First-principles data

Calculations on Ga6N2P3As (space group P3m1) ((0001)-plane biaxial strain: +2%) with MACE-MPA-0 (machine-learned potential) yield a mean atomic volume of 18.6 Å^3/atom.
Calculations on zincblende MgTe (uniaxial [110] strain of +1%) with PBEsol yield a minimum optical phonon frequency ω_min at the Γ point (imaginary modes negative) of 236.2 cm^-1, a lattice thermal conductivity at room temperature, averaged over x, y and z of 11.29 W/m-K and a Tr(κ_L)/3 at room temperature with zero isotopic mass variance of 11.64 W/m-K.
With HSE06, we obtain for NiCoO2 (space group R-3m) (+2.4% biaxial strain in the (0001) plane) a density of states N(E) averaged over approximately E_F ± 0.2 eV of 0.087 states/eV per atom, an elastic strain energy of 12.49 meV atom⁻¹ and a mean in-plane stress σ_∥ (positive = tensile) of 8.537 GPa.
With r2SCAN, we obtain for Pb2Sn3HgTe6 (space group Cm) a mean atomic volume of 32.5 Å^3/atom.
Calculations on Rb2NaRhH6 (space group P-3m1) with r2SCAN yield a maximum zone-centre phonon frequency ω_max of the modelled cell of 1825 cm^-1.
Calculations on MgGaTlSe2Te2 (space group C2) with HSE06 yield a minimum optical phonon frequency ω_min at the Γ point (imaginary modes negative) of 52.65 cm^-1.
Calculations on Ga3AlNSbAs2 (space group Pm) with r2SCAN yield a mean atomic volume of 20.5 Å^3/atom.
Calculations on ordered VTa0.5Nb0.5C2 (space group Pmmm) with BEEF-vdW yield a density of states N(E) averaged over approximately E_F ± 0.2 eV of 0.530 states/eV per atom.
With PBEsol, we obtain for CsRb2TeF (space group P4/mmm) an elastic constant C13 of 8.24 GPa, an elastic constant C33 of 43.04 GPa, an elastic constant C44 of 8.38 GPa, a Poisson's ratio (Hill) of 0.252, a longitudinal sound velocity v_l (polycrystalline) of 2.852 km/s and a v_t (polycrystal) of 1.642 km/s.
With LDA (VWN), we obtain for Zr3IrCoNiAl3 (space group P-6) a density of states N(E) averaged over approximately E_F ± 0.2 eV of 0.531 states/eV per atom.
Calculations on AgInSe2O8 (space group C2/m) with MACE-MPA-0 (machine-learned potential) yield a mean atomic volume of 16.2 Å^3/atom.
With RPA@r2SCAN, we obtain for TaCo2B4 (space group Immm) an E_f of -0.45 eV per atom.
Calculations on calcium ferrite-type CaAl2O4 with r2SCAN+D3(BJ) yield an E_f of -3.36 eV per atom. As measured, CaAl2O4 (P21/c) has a formation enthalpy of -3.445 eV/atom (298 K).
Calculations on AlP3 (space group R-3m) with GFN1-xTB (tight binding) yield an elastic constant C44 of 59.39 GPa, a Poisson's ratio (Hill) of 0.235, a longitudinal sound velocity v_l (polycrystalline) of 7.256 km/s, a v_t (polycrystal) of 4.272 km/s and an elastic Debye temperature θ_D of 553.6 K.
With PET-OMAD-S (machine-learned potential), we obtain for RhAgCu4 (space group P4/mmm) an elastic constant C44 of 92.51 GPa, a Poisson's ratio (Hill) of 0.375, a longitudinal sound velocity v_l (polycrystalline) of 4.628 km/s, a v_t (polycrystal) of 2.071 km/s and an elastic Debye temperature θ_D of 298.7 K.
Calculations on Zr2AgZn (space group P4/mmm) with rev-vdW-DF2 yield a density of states N(E) averaged over approximately E_F ± 0.2 eV of 0.980 states/eV per atom and a ⟨v_F⟩ of 3.422 10⁵ m/s.